Calculated properties

Crystal & Symmetry & Case & Method & Remark & Formation energy E_f [eV] \\
\hline
In4Ga4As3Sb5 & Pmm2, no. 25 & neutral arsenic-site vacancy (site 2 of 3), 32-atom cell, from the pure elements & GGA-PBEsol & - & 2.32 \\
palladium nickel nitride (PdNi3N) & C2/m, no. 12 & neutral nitrogen-site vacancy, 30-atom cell, from the pure elements & GGA-PBEsol & - & 0.30 \\
yttrium scandium nitride (Y3Sc5N8) & C2/m, no. 12 & neutral scandium self-interstitial, 32-atom cell, from the pure elements & SevenNet-0 (machine-learned potential) & - & 3.58 \\
cobalt nickel indium antimonide (CoNiInSb) & Pmma, no. 51 & neutral indium antisite on the antimony site, 32-atom cell, from the pure elements & GGA-PBEsol & - & 0.68 \\
Sn3Ge2SiN8 & Cm, no. 8 & neutral nitrogen-site vacancy (site 6 of 6), 28-atom cell, from the pure elements & HSE & doubtful: it includes the strain energy of another functional's geometry & 1.80 \\
hafnium niobium nitride (Hf4NbN4) & I4/m, no. 87 & neutral hydrogen in an interstitial position, 36-atom cell, from the pure elements & PET-MAD-S 1.6 (machine-learned potential) & - & -0.25 \\
copper telluride (Cu2Te) & C2/m, no. 12 & neutral tellurium antisite on the copper site (11-fold site), 24-atom cell, Cu-rich & r2SCAN+D3(BJ) & - & 2.18 \\
Ta3Mo2Cr3N4 & P4mm & neutral Ta vacancy (site 3 of 3), 48-atom cell, from the pure elements & r2SCAN+rVV10 & doubtful & 3.67 \\
Ga5As4Sb & I-4, no. 82 & neutral arsenic self-interstitial, 40-atom cell, from the pure elements & r²SCAN & - & 3.44 \\
cubic CdO2 & Pa-3 & neutral Li interstitial, 24-atom cell, Cd-rich & TPSS & doubtful: it includes the strain energy of another functional's geometry & -0.82 \\
Ag2CuAl2 & R3m & neutral Ag vacancy (next to 9 Ag and 3 Cu), 35-atom cell, from the pure elements & r2SCAN+SOC & doubtful: it includes the strain energy of another functional's geometry & 0.97 \\
ZrGe2Si3N8 & Imm2, no. 44 & neutral zirconium antisite on the germanium site, 28-atom cell, from the pure elements & SCAN & doubtful: it includes the strain energy of another functional's geometry & -2.54 \\
manganese platinum oxide (MnPt3O6) & Cmmm, no. 65 & neutral platinum-site vacancy (6-fold site), 30-atom cell, from the pure elements & DFT-LDA & not the ground state; doubtful: it includes the strain energy of another functional's geometry & 1.58 \\
magnesium cadmium zinc telluride (Mg2CdZnTe4) & Pmm2, no. 25 & neutral tellurium-site vacancy (next to 2 Cd and 2 Mg), 32-atom cell, from the pure elements & r²SCAN & - & 3.04 \\
Sc-Pt-Ni compound Sc5PtNi4 & P4/mmm, no. 123 & neutral scandium-site vacancy (site 3 of 3), 40-atom cell, from the pure elements & r2SCAN+SOC & doubtful: it includes the strain energy of another functional's geometry & 2.95 \\
YScSe2 & P-3m1 & neutral Se vacancy, 36-atom cell, from the pure elements & HSE & doubtful: it includes the strain energy of another functional's geometry & 4.70 \\
Mo2S2SeTe & P3m1, no. 156 & neutral selenium antisite on the molybdenum site (next to 3 S and 3 Te), 24-atom cell, from the pure elements & rev-vdW-DF2 & - & 4.41 \\
lanthanum aluminum oxide (La6Al2O) & Fm-3m, no. 225 & neutral lanthanum antisite on the aluminum site, 36-atom cell, from the pure elements & MACE-MPA-0 (machine-learned potential) & - & 1.17 \\
Mg-Sc-In compound MgSc4In3 & Pmma, no. 51 & neutral indium-site vacancy (site 3 of 3), 32-atom cell, from the pure elements & GGA-PBEsol & - & 2.08 \\
W-Co-Ga compound WCo2Ga & P4/mmm, no. 123 & neutral cobalt antisite on the tungsten site, 32-atom cell, from the pure elements & SOGGA11 & doubtful: it includes the strain energy of another functional's geometry & 0.07 \\
barium gold silicide (Ba2Au3Si) & Pmm2, no. 25 & neutral silicon-site vacancy, 24-atom cell, from the pure elements & r²SCAN & - & 0.59 \\
magnesium cadmium zinc oxide (Mg2Cd3Zn3O8) & Pm, no. 6 & neutral zinc antisite on the magnesium site (site 1 of 2), 32-atom cell, from the pure elements & r2SCAN+rVV10 & - & 2.46 \\
strontium silver chromium selenide (SrAgCrSe3) & P21/m, no. 11 & neutral selenium antisite on the silver site, 24-atom cell, from the pure elements & r2SCAN+rVV10 & - & 1.58 \\
Y3IrPtAgIn3 & P3, no. 143 & neutral indium self-interstitial, 27-atom cell, from the pure elements & HSE & doubtful: it includes the strain energy of another functional's geometry & 2.15 \\